Relaxed structures from a DFT study of interstitial H near the interface of HfSiO4 on Si(001)

They can include metastable forms and reference structures, such as a clean host or a free molecule. Learned potentials proposed many of the starting structures, and made any amorphous part.

A periodic cell (H5Hf19O88Si123, net moment 1 μB), relaxed in r2SCAN:
235
Lattice="10.8885 0 0 0 10.8885 0 -1.2979 0.0441 32.6726" pbc="T T T"
O 9.229 1.448 0.132
O 1.189 3.959 0.054
O 3.583 6.835 0.059
Si 0.237 5.25 0.439
Si 4.817 5.792 0.424
Si 5.608 10.26 0.423
Si 8.087 2.521 0.62
Si 7.418 8.667 0.608
Si 10.335 0.365 0.675
Si 2.267 2.908 0.735
Si 2.543 7.949 0.709
Si 6.446 1.259 1.732
Si 9.313 4.205 1.715
Si 6.44 6.893 1.786
Si 3.836 9.544 1.847
Si 3.83 4.175 1.89
Si 9.172 9.59 1.867
Si 1.029 1.432 2.029
Si 1.088 6.762 2.037
Si 5.174 2.704 3.135
Si 7.878 5.508 3.08
Si 2.455 0.015 3.215
Si 7.812 0.044 3.24
Si 10.543 8.196 3.21
Si 10.565 2.867 3.268
Si 5.115 8.166 3.278
Si 2.493 5.472 3.354
Si 9.174 1.447 4.548
Si 6.546 4.103 4.487
Si 3.798 1.393 4.564
Si 1.069 4.146 4.643
Si 9.182 6.837 4.557
Si 1.073 9.543 4.557
Si 6.492 9.548 4.615
Si 3.812 6.843 4.694
Si 10.533 0.036 5.839
Si 2.451 2.775 5.922
Si 7.863 2.787 5.941
Si 5.208 5.439 5.938
Si 10.568 5.508 5.95
Si 5.141 0.041 5.956
Si 2.41 8.212 5.984
Si 7.857 8.181 5.962
Si 0.828 1.598 7.096
Si 6.521 1.399 7.297
Si 3.821 4.101 7.305
Si 9.209 4.151 7.321
Si 1.053 6.84 7.318
Si 6.537 6.795 7.346
Si 3.845 9.512 7.331
Si 9.248 9.56 7.281
H 1.695 0.646 8.056
Si 7.882 0.018 8.639
Si 2.446 5.472 8.64
Si 5.18 2.75 8.664
Si -0.345 2.802 8.688
Si 7.885 5.471 8.72
Si -0.286 8.208 8.663
Si 5.178 8.156 8.696
Si 2.705 10.647 8.983
Si 9.223 1.361 10.023
Si 1.116 4.109 10.017
Si 3.783 6.807 10.049
Si 9.267 6.849 10.049
Si 6.555 9.541 10.037
Si 3.902 1.41 10.099
Si 6.521 4.086 10.07
Si 1.066 9.454 10.127
Si 5.232 0.023 11.427
Si 7.862 2.689 11.422
Si 2.499 2.775 11.388
Si -0.239 5.48 11.373
Si 5.151 5.458 11.411
Si 7.903 8.186 11.425
Si -0.304 10.892 11.38
Si 2.438 8.121 11.477
Si 1.119 1.368 12.636
Si 9.261 4.105 12.662
Si 3.849 9.543 12.735
Si 3.844 4.107 12.835
Si 6.507 6.823 12.767
Si 9.252 9.548 12.808
Si 6.531 1.341 12.88
Si 1.084 6.766 12.858
Si -0.215 2.746 13.931
Si 2.457 0.03 14.012
Si 7.868 5.392 14.043
Si 5.171 2.731 14.248
Si 2.487 5.444 14.231
Si -0.303 8.16 14.175
Si 5.185 8.233 14.156
Si 7.886 10.85 14.239
Si 9.351 1.441 15.314
Si 1.066 4.013 15.435
Si 9.101 6.81 15.438
Si 1.169 9.554 15.411
Si 3.684 1.367 15.514
Si 6.619 4.065 15.578
Si 3.873 6.855 15.564
Si 6.541 9.483 15.698
Si -0.102 0.183 16.628
Si -0.487 5.29 16.593
Si 5.642 5.86 16.726
Si 8.371 2.96 16.799
Si 2.752 8.514 16.831
Si 4.912 10.778 16.833
Si 2.032 2.43 16.902
Si 7.335 7.531 16.895
O 9.37 4.196 17.263
O 0.931 1.252 17.409
O 3.864 9.627 17.535
H 9.999 10.319 17.634
O 0.333 6.175 17.679
O 5.363 0.813 18.117
O 8.203 2.033 18.101
H 5.273 5.501 18.118
O 2.079 8.202 18.292
O 2.393 2.984 18.378
O 7.636 7.529 18.509
Hf 0.579 7.164 19.318
O 3.149 0.637 19.621
Si 4.781 0.994 19.611
O -0.323 0.447 19.841
O 9.908 8.559 19.778
Hf 3.193 9.411 19.897
Hf 8.831 1.718 19.959
Hf 1.512 2.089 19.975
O 9.81 5.882 20.012
O -0.119 3.257 20.146
O 4.152 7.727 20.102
O 5.086 2.442 20.234
O 7.503 0.382 20.305
O 4.325 5.041 20.255
O 1.938 6.249 20.335
O 1.265 9.215 20.343
O 8.318 3.635 20.447
Hf 8.239 7.285 20.375
Si -0.236 9.84 20.513
O 5.196 10.531 20.477
Si 9.71 4.383 20.723
Si 3.51 6.364 20.744
Si 4.233 3.613 21.009
O 2.693 3.161 21.094
O 7.594 8.984 21.279
Si 6.615 10.359 21.447
O 7.036 6.221 21.662
O 1.379 0.943 21.884
O 9.328 1.659 22.106
O 3.163 9.757 22.056
O -0.632 9.9 22.075
O 9.951 4.725 22.299
O 3.615 6.562 22.326
O 9.288 7.355 22.354
O 4.893 3.876 22.502
O 5.731 9.242 22.612
Si 2.658 0.292 22.714
O 6.907 0.569 22.657
O 3.827 1.35 22.917
Si 8.013 1.67 23.122
Si 9.653 6.028 23.227
Hf 7.339 8 23.203
Hf -0.19 0.396 23.315
Hf 6.542 5.037 23.329
Hf 4.124 8.19 23.327
O 7.335 3.113 23.367
O 5.729 6.964 23.908
O 2.071 7.997 24.021
O 8.241 5.895 24.06
O 1.843 10.902 24.102
Hf 4.556 2.681 24.199
O 0.037 6.178 24.188
O 8.899 0.998 24.351
O 7.832 9.143 24.665
Si 1.336 6.82 24.881
O 5.665 1.307 25.015
O -0.242 10.023 24.957
O 5.608 4.38 25.166
O 2.44 5.669 25.209
O 3.968 9.218 25.159
O 2.993 3.113 25.327
Hf 1.736 9.435 25.723
Hf 8.854 10.326 25.796
Si 2.516 4.393 26.203
O 0.957 7.68 26.202
Si 5.901 1.102 26.578
Si 4.525 9.273 26.684
O 7.439 0.686 26.914
O -1.061 1.188 26.942
O 1.055 4.288 26.925
O 5.651 8.171 27.058
O 5.053 10.734 27.084
Hf 5.7 4.426 27.208
O 1.2 10.638 27.216
O 5.616 2.497 27.304
O 3.576 4.612 27.442
O 8.972 9.177 27.403
O 3.154 9.101 27.513
O 7.618 4.726 27.727
Si 0.203 0.788 27.811
O 1.125 2.029 28.387
O 5.179 6.152 28.636
Si 5.793 7.658 28.616
Hf 8.4 1.111 28.671
Hf 0.592 4.108 28.773
O 9.562 3.221 28.879
Si 8.462 8.903 28.903
Si 8.64 4.614 28.977
O -0.93 5.626 29.047
O 7.375 7.688 28.999
O 3.527 0.855 29.056
O -0.598 0.315 29.175
O 5.244 3.819 29.535
O 7.83 10.281 29.46
Si 2.301 1.709 29.572
O 1.614 5.731 29.628
O 4.896 8.574 29.58
Hf 3.336 9.783 29.645
Hf 3.672 5.057 29.691
O 7.169 2.089 29.78
O -1.098 8.524 29.819
O 2.4 3.322 29.888
O 1.599 8.788 29.904
O 7.717 4.569 30.32
Si 6.542 3.416 30.42
Hf 0.173 7.035 30.382
O 1.561 0.691 30.606
Hf 0.185 10.119 30.733
O 3.82 10.258 31.549
O 3.97 5.404 31.58
O -0.957 6.122 31.707
H 6.546 8.299 31.914
O 6.101 3.212 31.953
O 0.401 8.448 32.044
O -1.06 10.809 32.032
H 1.676 2.249 32.319

A periodic cell (H5Hf19O88Si123, charge -1), relaxed in r2SCAN:
235
Lattice="10.8885 0 0 0 10.8885 0 -1.2979 0.0441 32.6726" pbc="T T T"
O 1.221 3.947 0.049
O 3.58 6.805 0.048
O 9.238 1.429 0.121
Si 4.82 5.771 0.44
Si 0.256 5.221 0.462
Si 5.631 10.251 0.452
Si 8.104 2.5 0.633
Si 7.434 8.659 0.62
Si 10.344 0.353 0.683
Si 2.291 2.891 0.743
Si 2.556 7.921 0.73
Si 9.33 4.184 1.729
Si 6.481 1.244 1.771
Si 6.455 6.875 1.777
Si 3.85 4.149 1.912
Si 3.844 9.529 1.852
Si 9.192 9.573 1.884
Si 1.046 1.413 2.025
Si 1.108 6.726 2.067
Si 7.885 5.493 3.077
Si 2.47 0.009 3.223
Si 5.198 2.686 3.162
Si 10.562 8.176 3.229
Si 7.857 0.025 3.288
Si 10.59 2.843 3.28
Si 5.127 8.141 3.273
Si 2.508 5.427 3.396
Si 6.576 4.092 4.497
Si 3.817 1.384 4.586
Si 9.247 1.419 4.601
Si 9.192 6.815 4.565
Si 1.088 9.531 4.569
Si 6.509 9.505 4.619
Si 1.078 4.096 4.694
Si 3.828 6.829 4.707
Si 10.616 0.022 5.925
Si 7.923 2.794 5.93
Si 5.225 5.424 5.945
Si 5.129 10.859 5.933
Si 2.448 2.705 5.985
Si 10.578 5.496 5.963
Si 2.418 8.196 5.989
Si 7.878 8.164 5.973
H 5.287 2.587 6.204
Si 6.332 1.577 7.129
Si 1.069 1.363 7.339
Si 3.845 4.073 7.288
Si 9.252 4.12 7.341
Si 1.044 6.847 7.328
Si 6.525 6.805 7.349
Si 3.787 9.546 7.349
Si 9.227 9.577 7.301
Si 7.802 0.094 8.545
Si 2.442 5.469 8.616
Si 2.435 0.024 8.717
Si -0.291 2.737 8.698
Si 5.152 2.779 8.734
Si 7.885 5.458 8.723
Si -0.305 8.218 8.662
Si 5.156 8.182 8.704
Si 9.179 1.351 9.994
Si 1.105 4.124 10.015
Si 3.761 6.816 10.038
Si 9.247 6.86 10.045
Si 6.563 9.582 10.002
Si 3.816 1.402 10.06
Si 6.51 4.107 10.101
Si 1.057 9.535 10.056
Si -0.336 0.019 11.363
Si 5.19 0.03 11.382
Si 7.857 2.696 11.419
Si 2.477 2.787 11.393
Si -0.257 5.492 11.368
Si 5.133 5.489 11.419
Si 2.417 8.172 11.427
Si 7.874 8.207 11.41
Si 1.086 1.383 12.63
Si 9.245 4.118 12.663
Si 3.829 9.561 12.718
Si 6.485 1.358 12.846
Si 3.824 4.126 12.829
Si 1.064 6.811 12.823
Si 6.49 6.848 12.768
Si 9.226 9.564 12.795
Si -0.236 2.76 13.936
Si 2.436 0.049 13.999
Si 7.846 5.405 14.04
Si 5.163 8.255 14.148
Si 5.148 2.748 14.242
Si 2.463 5.48 14.206
Si -0.327 8.182 14.165
Si 7.847 10.869 14.214
Si 9.314 1.454 15.304
Si 1.051 4.04 15.424
Si 9.083 6.826 15.434
Si 1.149 9.575 15.406
Si 3.66 1.381 15.509
Si 6.598 4.079 15.578
Si 3.853 6.875 15.553
Si 6.518 9.502 15.694
Si -0.127 0.205 16.618
Si -0.507 5.302 16.584
Si 5.62 5.879 16.719
Si 8.349 2.973 16.798
Si 2.733 8.529 16.822
Si 4.891 10.794 16.83
Si 2.013 2.452 16.893
Si 7.316 7.548 16.89
O 9.355 4.206 17.262
O 0.897 1.284 17.403
O 3.842 9.643 17.547
H 9.985 10.342 17.635
O 0.312 6.179 17.683
O 5.347 0.825 18.119
O 8.192 2.051 18.11
H 5.251 5.528 18.113
O 2.069 8.206 18.292
O 2.379 2.991 18.379
O 7.621 7.537 18.511
Hf 0.571 7.168 19.313
O 3.139 0.643 19.63
Si 4.771 1 19.613
O -0.326 0.454 19.846
O 9.902 8.564 19.78
Hf 3.184 9.412 19.874
Hf 8.825 1.726 19.957
Hf 1.502 2.093 19.966
O 9.799 5.886 20.017
O -0.131 3.261 20.149
O 4.141 7.73 20.107
O 5.078 2.445 20.244
O 7.502 0.386 20.306
O 4.316 5.043 20.263
O 1.928 6.251 20.334
O 1.261 9.224 20.343
Hf 8.229 7.289 20.368
O 8.308 3.639 20.461
Si -0.24 9.845 20.513
O 5.191 10.536 20.476
Si 9.701 4.388 20.727
Si 3.499 6.367 20.746
Si 4.221 3.614 21.017
O 2.681 3.162 21.095
O 7.588 8.987 21.279
Si 6.611 10.363 21.444
O 7.031 6.224 21.664
O 1.373 0.947 21.892
O 9.325 1.661 22.113
O 3.159 9.759 22.055
O -0.637 9.902 22.075
O 9.947 4.729 22.303
O 3.604 6.564 22.328
O 9.28 7.36 22.36
O 4.884 3.877 22.51
O 5.726 9.245 22.612
Si 2.655 0.293 22.715
O 6.904 0.569 22.657
O 3.824 1.351 22.925
Si 8.01 1.668 23.127
Si 9.646 6.032 23.23
Hf 7.332 8.003 23.202
Hf -0.192 0.394 23.319
Hf 6.534 5.039 23.334
Hf 4.115 8.195 23.322
O 7.324 3.109 23.374
O 5.723 6.965 23.904
O 2.067 7.991 24.025
O 8.235 5.893 24.064
O 1.843 10.897 24.106
Hf 4.565 2.676 24.208
O 0.029 6.181 24.192
O 8.894 0.995 24.357
O 7.831 9.139 24.668
Si 1.331 6.816 24.887
O 5.669 1.294 25.02
O -0.243 10.018 24.957
O 5.611 4.379 25.174
O 2.429 5.659 25.213
O 3.971 9.207 25.163
O 2.997 3.108 25.331
Hf 1.743 9.428 25.731
Hf 8.857 10.319 25.803
Si 2.517 4.385 26.211
O 0.954 7.676 26.206
Si 5.904 1.088 26.584
Si 4.524 9.257 26.692
O 7.442 0.681 26.924
O 1.059 4.273 26.938
O -1.059 1.173 26.954
O 5.649 8.151 27.06
O 5.062 10.716 27.087
Hf 5.702 4.415 27.224
O 1.204 10.635 27.211
O 5.606 2.485 27.302
O 3.581 4.608 27.444
O 8.981 9.165 27.406
O 3.151 9.092 27.516
O 7.624 4.703 27.736
Si 0.206 0.773 27.824
O 1.128 2.013 28.4
O 5.186 6.138 28.646
Si 5.8 7.644 28.621
Hf 8.407 1.091 28.687
Hf 0.595 4.093 28.788
O 9.565 3.196 28.892
Si 8.478 8.882 28.908
Si 8.644 4.591 28.99
O 7.386 7.67 28.992
O 3.536 0.845 29.056
O -0.926 5.601 29.059
O -0.588 0.29 29.184
O 5.249 3.804 29.538
O 7.839 10.257 29.466
Si 2.309 1.693 29.58
O 1.618 5.713 29.64
O 4.909 8.567 29.58
Hf 3.675 5.042 29.709
Hf 3.353 9.781 29.682
O 7.164 2.07 29.777
O -1.082 8.5 29.823
O 2.408 3.306 29.892
O 1.624 8.774 29.932
O 7.718 4.545 30.329
Si 6.541 3.394 30.432
Hf 0.183 7.014 30.42
O 1.577 0.667 30.609
Hf 0.196 10.097 30.753
O 3.973 5.379 31.588
O 3.855 10.266 31.564
O -0.953 6.098 31.724
H 6.561 8.309 31.919
O 6.103 3.185 31.961
O -1.058 10.792 32.031
O 0.4 8.426 32.064
H 1.707 2.245 32.321

A periodic cell (H5Hf19O88Si123, charge -1), relaxed in r2SCAN:
235
Lattice="10.8885 0 0 0 10.8885 0 -1.2979 0.0441 32.6726" pbc="T T T"
O 3.571 6.838 0.046
O 9.221 1.45 0.13
O 1.187 3.964 0.055
Si 4.805 5.798 0.434
Si 5.601 10.263 0.434
Si 0.233 5.25 0.454
Si 8.079 2.52 0.629
Si 7.409 8.673 0.62
Si 10.328 0.37 0.682
Si 2.261 2.912 0.747
Si 2.539 7.952 0.719
Si 6.436 1.262 1.741
Si 9.306 4.206 1.724
Si 6.432 6.895 1.795
Si 3.822 4.182 1.901
Si 3.831 9.547 1.859
Si 9.166 9.596 1.876
Si 1.022 1.434 2.037
Si 1.083 6.769 2.047
Si 5.167 2.712 3.145
Si 7.873 5.512 3.09
Si 2.449 0.018 3.228
Si 7.807 0.051 3.25
Si 10.536 8.204 3.22
Si 10.56 2.87 3.278
Si 5.109 8.169 3.29
Si 2.488 5.478 3.365
Si 6.543 4.106 4.498
Si 3.795 1.399 4.576
Si 9.175 1.448 4.56
Si 9.18 6.842 4.569
Si 1.067 9.546 4.57
Si 6.49 9.55 4.624
Si 1.067 4.144 4.654
Si 3.81 6.844 4.707
Si 10.531 0.044 5.848
Si 2.442 2.777 5.931
Si 7.863 2.79 5.949
Si 5.206 5.438 5.949
Si 5.137 0.044 5.958
Si 10.567 5.51 5.956
Si 2.41 8.219 5.988
Si 7.856 8.184 5.971
Si 0.825 1.596 7.112
Si 6.518 1.401 7.303
Si 3.82 4.098 7.311
Si 9.214 4.149 7.326
Si 1.052 6.846 7.324
Si 3.845 9.516 7.335
Si 9.251 9.562 7.287
Si 6.536 6.796 7.358
H 1.712 0.647 8.066
Si 7.887 0.019 8.643
Si 2.448 5.471 8.642
Si -0.345 2.805 8.688
Si 5.178 2.753 8.667
Si 7.891 5.471 8.719
Si -0.286 8.216 8.665
Si 5.172 8.166 8.696
Si 2.736 10.626 9.004
Si 9.227 1.366 10.025
Si 1.114 4.11 10.019
Si 3.785 6.813 10.048
Si 9.271 6.854 10.049
Si 6.552 9.544 10.037
Si 3.911 1.407 10.103
Si 6.522 4.087 10.069
Si 1.073 9.457 10.127
Si 5.231 0.025 11.423
Si 7.863 2.693 11.418
Si 2.505 2.781 11.376
Si -0.236 5.484 11.368
Si 5.152 5.46 11.403
Si 7.908 8.192 11.418
Si -0.303 10.893 11.369
Si 2.443 8.132 11.468
Si 1.126 1.368 12.624
Si 9.267 4.104 12.655
Si 3.856 9.542 12.733
Si 3.851 4.104 12.828
Si 6.512 6.825 12.76
Si 9.26 9.548 12.804
Si 6.538 1.338 12.879
Si 1.094 6.77 12.854
Si -0.207 2.744 13.917
Si 2.465 0.028 14.005
Si 7.874 5.391 14.031
Si 5.19 8.235 14.15
Si 5.178 2.731 14.241
Si 2.494 5.439 14.222
Si -0.297 8.162 14.171
Si 7.901 10.85 14.237
Si 9.366 1.442 15.312
Si 1.071 4.008 15.426
Si 9.108 6.809 15.431
Si 1.177 9.558 15.409
Si 3.689 1.365 15.508
Si 6.626 4.064 15.568
Si 3.882 6.852 15.554
Si 6.548 9.482 15.692
Si -0.088 0.19 16.631
Si -0.483 5.283 16.581
Si 5.65 5.859 16.718
Si 8.377 2.961 16.788
Si 2.762 8.512 16.816
Si 4.916 10.776 16.827
Si 2.043 2.434 16.895
Si 7.341 7.53 16.886
O 9.376 4.194 17.266
O 0.943 1.256 17.433
O 3.868 9.627 17.55
H 10.011 10.325 17.637
O 0.336 6.162 17.678
O 5.366 0.813 18.116
O 8.203 2.038 18.098
H 5.284 5.506 18.113
O 2.094 8.19 18.287
O 2.407 2.992 18.375
O 7.637 7.527 18.509
Hf 0.585 7.162 19.303
O 3.152 0.636 19.621
Si 4.784 0.993 19.606
O -0.324 0.448 19.839
O 9.913 8.555 19.775
Hf 8.831 1.721 19.947
Hf 1.51 2.081 19.946
Hf 3.197 9.404 19.861
O 9.811 5.881 20.01
O -0.12 3.253 20.139
O 4.152 7.725 20.119
O 5.087 2.439 20.237
O 7.508 0.381 20.302
O 4.319 5.038 20.26
O 1.933 6.249 20.338
O 1.272 9.225 20.326
O 8.318 3.635 20.45
Hf 8.242 7.284 20.364
Si -0.231 9.839 20.504
O 5.2 10.529 20.471
Si 9.712 4.382 20.717
Si 3.504 6.36 20.75
Si 4.225 3.606 21.007
O 2.687 3.15 21.084
O 7.596 8.983 21.275
Si 6.618 10.358 21.439
O 7.037 6.219 21.66
O 1.376 0.941 21.879
O 3.164 9.754 22.049
O 9.329 1.658 22.104
O -0.627 9.895 22.067
O 9.955 4.723 22.295
O 3.607 6.553 22.334
O 9.287 7.353 22.357
O 4.886 3.872 22.502
O 5.733 9.241 22.607
Si 2.656 0.289 22.704
O 6.907 0.567 22.651
O 3.823 1.348 22.919
Si 8.013 1.669 23.116
Si 9.651 6.024 23.224
Hf 7.337 7.998 23.196
Hf -0.19 0.394 23.305
Hf 6.537 5.037 23.323
Hf 4.118 8.194 23.313
O 7.331 3.111 23.363
O 5.728 6.963 23.9
O 2.067 7.995 24.018
O 8.24 5.884 24.057
O 1.842 10.897 24.095
Hf 4.553 2.68 24.198
O 0.034 6.174 24.186
O 8.896 0.996 24.348
O 7.834 9.137 24.662
Si 1.332 6.82 24.88
O 5.663 1.305 25.013
O -0.244 10.023 24.952
O 5.605 4.378 25.167
O 2.434 5.669 25.212
O 3.97 9.214 25.151
O 2.988 3.114 25.326
Hf 1.736 9.435 25.719
Hf 8.854 10.325 25.792
Si 2.513 4.392 26.205
O 0.949 7.682 26.197
Si 5.899 1.098 26.576
Si 4.52 9.267 26.679
O 7.437 0.686 26.913
O -1.064 1.187 26.942
O 1.053 4.286 26.93
O 5.646 8.164 27.052
O 5.052 10.728 27.08
Hf 5.695 4.422 27.213
O 1.202 10.647 27.203
O 5.608 2.492 27.302
O 3.575 4.611 27.441
O 8.973 9.177 27.401
O 3.147 9.099 27.503
O 7.615 4.719 27.728
Si 0.202 0.787 27.811
O 1.121 2.028 28.392
O 5.177 6.15 28.637
Si 5.791 7.656 28.612
Hf 8.4 1.107 28.672
Hf 0.589 4.109 28.779
O 9.559 3.215 28.881
Si 8.465 8.899 28.901
Si 8.637 4.608 28.979
O -0.933 5.62 29.049
O 7.375 7.685 28.989
O 3.52 0.854 29.056
O -0.597 0.306 29.172
O 5.242 3.818 29.534
O 7.829 10.276 29.456
Si 2.297 1.708 29.578
O 1.611 5.731 29.631
O 4.897 8.577 29.571
Hf 3.669 5.057 29.703
Hf 3.336 9.785 29.658
O 7.164 2.086 29.773
O -1.098 8.519 29.82
O 2.399 3.321 29.889
O 1.601 8.793 29.907
O 7.713 4.563 30.321
Si 6.538 3.41 30.423
Hf 0.173 7.036 30.402
O 1.557 0.694 30.611
Hf 0.181 10.12 30.745
O 3.962 5.407 31.585
O 3.816 10.255 31.551
O -0.96 6.12 31.713
H 6.532 8.307 31.923
O 6.095 3.206 31.952
O 0.394 8.452 32.047
O -1.071 10.817 32.029
H 1.673 2.257 32.328

A periodic cell (H5Hf19O88Si123, net moment 1 μB), relaxed in r2SCAN:
235
Lattice="10.8885 0 0 0 10.8885 0 -1.2979 0.0441 32.6726" pbc="T T T"
O 1.185 3.922 0.044
O 9.229 1.418 0.125
O 3.579 6.802 0.058
Si 0.237 5.213 0.435
Si 4.815 5.761 0.421
Si 5.611 10.232 0.425
Si 8.09 2.492 0.618
Si 7.416 8.636 0.599
Si 10.334 0.337 0.672
Si 2.259 2.864 0.72
Si 2.539 7.913 0.712
Si 6.457 1.227 1.736
Si 9.315 4.173 1.716
Si 6.439 6.862 1.779
Si 3.83 9.516 1.839
Si 3.831 4.125 1.869
Si 9.173 9.554 1.857
Si 1.024 1.4 2.029
Si 1.089 6.711 2.041
Si 5.177 2.673 3.13
Si 7.875 5.478 3.075
Si 7.824 0.01 3.242
Si 10.541 8.157 3.199
Si 2.451 10.872 3.211
Si 10.562 2.833 3.272
Si 2.49 5.395 3.347
Si 5.109 8.136 3.264
Si 6.548 4.075 4.485
Si 1.062 9.509 4.545
Si 3.793 1.373 4.556
Si 9.181 1.413 4.558
Si 9.178 6.807 4.554
Si 6.483 9.522 4.603
Si 1.068 4.085 4.668
Si 3.807 6.787 4.657
Si 5.133 0.021 5.943
Si 10.56 0.015 5.863
Si 7.864 2.759 5.94
Si 5.204 5.416 5.93
Si 10.568 5.475 5.947
Si 2.405 8.15 5.937
Si 2.437 2.695 5.968
Si 7.846 8.161 5.951
Si 1 1.351 7.259
Si 6.51 1.381 7.293
Si 3.807 4.086 7.294
Si 9.233 4.105 7.325
Si 1.043 6.82 7.311
Si 6.519 6.794 7.338
Si 3.788 9.494 7.271
Si 9.232 9.543 7.269
Si 2.205 10.681 8.478
Si 7.881 0.015 8.636
Si 5.231 2.806 8.65
Si 2.44 5.465 8.637
Si -0.288 2.733 8.681
Si 7.901 5.468 8.709
Si -0.323 8.176 8.655
Si 5.146 8.174 8.687
H 3.1 0.757 9.389
Si 9.215 1.371 10.024
Si 1.106 4.11 10.018
Si 3.772 6.816 10.043
Si 6.542 9.546 10.027
Si 6.54 4.121 10.073
Si 9.247 6.845 10.053
Si 1.009 9.472 10.068
Si 4.119 1.688 10.33
Si -0.313 0.018 11.375
Si 7.862 2.707 11.423
Si -0.244 5.492 11.371
Si 5.148 5.485 11.413
Si 2.43 8.169 11.431
Si 7.893 8.199 11.423
Si 5.256 0.027 11.453
Si 2.494 2.856 11.459
Si 1.117 1.383 12.634
Si 9.26 4.12 12.668
Si 3.834 9.564 12.73
Si 1.078 6.814 12.834
Si 6.5 6.846 12.771
Si 9.241 9.571 12.81
Si 6.535 1.366 12.888
Si 3.844 4.171 12.874
Si -0.211 2.766 13.935
Si 2.454 0.056 14.015
Si 7.862 5.41 14.044
Si 2.478 5.516 14.243
Si -0.311 8.187 14.17
Si 5.178 8.26 14.156
Si 5.167 2.759 14.25
Si 7.891 10.876 14.251
Si 9.354 1.467 15.322
Si 1.067 4.047 15.431
Si 9.098 6.832 15.435
Si 1.163 9.578 15.41
Si 3.684 1.394 15.516
Si 6.615 4.085 15.585
Si 3.871 6.898 15.58
Si 6.538 9.508 15.702
Si -0.1 0.211 16.633
Si -0.491 5.314 16.592
Si 5.638 5.885 16.728
Si 8.37 2.983 16.806
Si 2.749 8.547 16.837
Si 4.91 10.805 16.838
Si 2.034 2.461 16.903
Si 7.333 7.554 16.894
O 9.365 4.223 17.268
O 0.935 1.28 17.41
O 3.855 9.663 17.543
H 10.004 10.345 17.64
O 0.329 6.2 17.676
O 5.364 0.838 18.121
O 8.206 2.053 18.106
H 5.272 5.529 18.121
O 2.074 8.229 18.295
O 2.395 3.009 18.382
O 7.636 7.547 18.507
Hf 0.578 7.182 19.318
O 3.149 0.656 19.626
Si 4.781 1.012 19.616
O -0.321 0.462 19.844
O 9.907 8.575 19.78
Hf 3.191 9.428 19.899
Hf 8.832 1.732 19.963
Hf 1.513 2.106 19.975
O 9.81 5.896 20.011
O -0.121 3.27 20.146
O 4.15 7.743 20.096
O 5.087 2.458 20.241
O 7.503 0.395 20.306
O 4.326 5.055 20.253
O 1.939 6.262 20.327
Hf 8.239 7.297 20.372
O 1.264 9.228 20.352
O 8.317 3.649 20.451
Si -0.237 9.854 20.516
O 5.195 10.545 20.477
Si 9.709 4.397 20.722
Si 3.51 6.378 20.738
Si 4.232 3.628 21.012
O 2.692 3.177 21.096
O 7.593 8.995 21.278
Si 6.615 10.369 21.446
O 7.037 6.232 21.66
O 1.379 0.957 21.889
O 9.326 1.673 22.111
O 3.163 9.769 22.058
O -0.636 9.915 22.078
O 9.952 4.737 22.298
O 3.613 6.575 22.32
O 9.288 7.367 22.354
O 4.892 3.891 22.504
O 5.73 9.25 22.609
Si 2.659 0.305 22.717
O 6.908 0.576 22.658
O 3.83 1.36 22.916
Si 8.012 1.677 23.126
Si 9.652 6.039 23.227
Hf 7.338 8.009 23.2
Hf -0.188 0.407 23.319
Hf 6.541 5.048 23.329
Hf 4.123 8.199 23.325
O 7.325 3.116 23.373
O 5.728 6.971 23.905
O 2.072 7.998 24.022
O 8.24 5.903 24.059
O 1.846 10.91 24.106
Hf 4.569 2.684 24.199
O 0.035 6.185 24.188
O 8.898 1.004 24.356
O 7.831 9.148 24.665
Si 1.336 6.821 24.883
O 5.669 1.301 25.014
O -0.239 10.028 24.956
O 5.612 4.387 25.168
O 2.435 5.666 25.212
O 3.969 9.218 25.16
O 3.002 3.113 25.323
Hf 1.738 9.435 25.723
Hf 8.857 10.327 25.797
Si 2.517 4.387 26.202
O 0.957 7.681 26.203
Si 5.902 1.096 26.577
Si 4.527 9.265 26.685
O 7.44 0.685 26.916
O -1.059 1.176 26.948
O 1.057 4.272 26.925
O 5.649 8.158 27.056
O 5.061 10.724 27.083
Hf 5.702 4.421 27.209
O 1.197 10.619 27.227
O 5.61 2.492 27.299
O 3.576 4.606 27.442
O 8.972 9.173 27.402
O 3.156 9.095 27.515
O 7.62 4.71 27.729
Si 0.202 0.772 27.819
O 1.128 2.012 28.389
O 5.181 6.14 28.637
Si 5.793 7.647 28.615
Hf 8.4 1.096 28.677
Hf 0.593 4.09 28.772
O 9.562 3.203 28.884
Si 8.464 8.89 28.901
O 3.538 0.842 29.05
Si 8.64 4.596 28.98
O -0.929 5.608 29.046
O 7.377 7.675 28.994
O -0.598 0.301 29.183
O 5.244 3.806 29.536
O 7.83 10.265 29.464
Si 2.309 1.691 29.567
O 1.613 5.711 29.63
O 4.897 8.565 29.578
Hf 3.335 9.772 29.648
Hf 3.672 5.041 29.689
O 7.165 2.073 29.78
O -1.095 8.505 29.815
O 2.403 3.303 29.888
O 1.604 8.762 29.912
O 7.716 4.551 30.323
Si 6.54 3.4 30.422
Hf 0.17 7.011 30.384
O 1.576 0.656 30.59
Hf 0.189 10.092 30.732
O 3.829 10.246 31.549
O 3.973 5.383 31.577
O -0.958 6.09 31.706
H 6.542 8.271 31.904
O 6.101 3.191 31.955
O 0.394 8.417 32.049
O -1.051 10.786 32.033
H 1.649 2.197 32.298
